Within HSE06@PBE, a sheet of Ga3As3H2 is found to have a theoretical band gap of 1.52 eV.